First-principles data

When rhombohedral Eu<sub>2</sub>BN<sub>2</sub>Cl (No. 166) is calculated with DFT (r2SCAN), the electric field gradient V<sub>zz</sub> at Eu is 19.6 ×10²¹ V/m², the Eu quadrupolar asymmetry parameter η<sub>Q</sub> is 0.00, the absolute value of the nuclear quadrupole coupling constant of europium is 429 MHz, the max. NQR freq. (Eu) is 129 MHz, the electric field gradient V<sub>zz</sub> at B is -3.52 ×10²¹ V/m² and the B quadrupolar asymmetry parameter η<sub>Q</sub> is 0.00.
When orthorhombic RuGd<sub>2</sub>B<sub>6</sub> (No. 55) is calculated with DFT (r2SCAN), the shear modulus μ is 177 GPa, the Young's modulus is 410 GPa, the Poisson's ratio σ is 0.16, the density ρ is 8.10 g/cm^3, the K is 199 GPa and the universal anisotropy is 0.09.